Task: estimate the AM05 result for a neutral Mn-on-Ta antisite in cubic Ta$_3$Mn in Pm$\bar{3}$n (periodic cell with 32 atoms).
Answer: density of states within about 0.4 eV of the Fermi level 1.042 states/eV per atom

Task: estimate the HSE12s result for a neutral Ru-on-vanadium antisite in tetragonal NbVRu$_2$ in P4/mmm (periodic cell with 32 atoms).
Answer: density of states within about 0.4 eV of the Fermi level 0.716 states/eV per atom